Computed values

Task: estimate the HSE06 ΔSCF on r2SCAN geometries result for an In atom (neighbours O at 2.02, 2.05, 2.12 and 2.22 Å; nearest metal Zn at 3.28 Å; 3.05 Å from the defect) at an O vacancy (charge +2; the missing O was bonded to 3 In and 1 Ga; nearest metals In at 2.1 Å, Ga at 2.3 Å, In at 2.5 Å, In at 3.0 Å and Ga at 3.3 Å) in InGaZnO₄ with an amorphous structure (remark: not checked against measurements; a learned potential made the glass; includes a lasting rearrangement of the glass; without the cell's charged background, about 0.2 eV higher per unit of positive charge).
Answer: ΔE_B(In 3d) with respect to the pristine-film In average 0.47 eV

Q: What does PBEsol ΔSCF on r2SCAN geometries give for C on O's site in bixbyite In2O3 (space group Ia-3) (charge +4, atom: In with 4 O at 2.06 to 2.18 Å and 1 C at 2.28 Å, 2.3 Å from the defect) (remark: such values missed their lab check, which had only other elements; metastable, as the same atoms form a lower defect)?
A: The ΔE_B(In 3d) relative to the same site in the perfect lattice is 1.68 eV and the In 3d core-level binding energy shift relative to the average over In sites in the perfect crystal is 1.65 eV.

Task: estimate the LAK ΔSCF on r2SCAN geometries result for an In atom (neighbours O at 2.03, 2.04, 2.22 and 2.60 Å; H at 1.80 Å; nearest metal In at 3.32 Å; 1.8 Å from the defect) at an O vacancy holding one H (charge +1; as H on metal; the missing O was bonded to 4 In; nearest metals In at 2.0 Å, In at 2.1 Å, In at 2.2 Å, In at 2.8 Å and In at 3.7 Å) in amorphous phase of In-Ga-Zn-O with 4:1:1 cation stoichiometry (remark: not checked against measurements; a learned potential made the glass; without the cell's charged background, about 0.2 eV higher per unit of positive charge).
Answer: ΔE_B(In 3d) with respect to the pristine-film In average 0.26 eV